DFT results

## RaH2SiP4O14 [P-1]
hybrid DFT (HSE06) results
calculated smallest valence-to-conduction band separation at the same k-point: 7.68 eV
calculated band-gap energy (incl. SOC): 7.68 eV
calculated lowest direct energy gap with spin–orbit effects: 7.68 eV